Simulation summary

1. Hg3ZnTe4 [I-42m], (102) surface: r2SCAN+rVV10 surface energy 0.30 J/m²
2. tetragonal Cu3SbSe4(112) surface [I-42m], sites: 2: RPA, on RPBE's structures RPA adsorption energy of OOH 3.77 eV
3. cubic In4SnS4 [Pa-3]: r²SCAN calculated bandgap 1.71 eV
4. B1 PbTe: HSE06 valence band complexity factor N_v*K* from HSE06 5.5, smallest principal hole effective mass (HSE06) 0.06 m0, largest eigenvalue of the HSE06 hole effective mass tensor 0.06 m0, smallest HSE06 direct gap between the top two valence bands near the band edge 0.84 eV, assured HSE06 complexity factor for holes 5.5, assured DOS mass m_d* for holes from HSE06 0.19 m0
5. ZnInGeAs3 [Cm]: QSGW calculated bandgap 0.47 eV
6. hexagonal ScMn6Sn4Ge2 [P6/mmm]: r²SCAN mean atomic volume 17.4 Å³/atom
7. orthorhombic Sr2La2O5 [Cmcm]: r²SCAN E_ST (hole) 0.60 eV, STH level depth 1.70 eV, STH level depth on oxygen 1.70 eV
8. tetragonal Ta2ReB2 [P4/mbm]: r²SCAN ΔE_f -0.77 eV per atom